Simulation summary

With PBEsol, we obtain for Au1 Pd1 V1 (I4mm) a mean atomic volume of 14.7 A^3/atom.